{"formula": "NiAg2CuO4", "sg": "P2/m", "case": "+0.5% biaxial strain in the (001) plane", "xc": "DFT-r2SCAN", "calculated bandgap energy [eV]": 0.00}
{"formula": "GaSe2", "sg": "P1", "case": "+0.8% uniaxial strain along [100]", "xc": "M08-HX", "calculated minimum direct band gap [eV]": 4.075}
{"formula": "tetragonal Ru2CoPt4Ag", "sg": "P4/mmm", "xc": "DFT-HSE06", "remark": "doubtful; without LO-TO splitting", "maximum zone-center phonon frequency (no LO-TO splitting) [cm⁻¹]": 226}
{"formula": "orthorhombic dinitrogen oxide (N2O)", "sg": "Pnma", "case": "+3.38% shear, axes [001] and [100]", "xc": "DD-r2SCANH", "calculated bandgap energy [eV]": 10.86}
{"formula": "tetragonal Na2ZnSiSe4", "sg": "I-4", "case": "P = 4 GPa", "xc": "DFT-PBEsol", "volume per atom [Å3/atom]": 22.0}
{"formula": "rhombohedral Pd2NiGe4", "sg": "R-3m", "xc": "DFT-PBEsol", "remark": "without LO-TO splitting", "maximum zone-center phonon frequency (no LO-TO splitting) [cm⁻¹]": 285}
{"formula": "triclinic Rh4Co6NiRu", "sg": "P-1", "xc": "vdW-DF2", "electronic DOS in a window of about ±0.4 eV centered on the Fermi energy [states/eV per atom]": 1.481, "spin polarization near the Fermi level [%]": -12.11, "max. atomic spin moment ms [Bohr magnetons]": 1.550}
{"formula": "trigonal Cu2GaAlO4", "sg": "P-3m1", "xc": "LDA+U", "calculated minimum direct band gap [eV]": 2.937}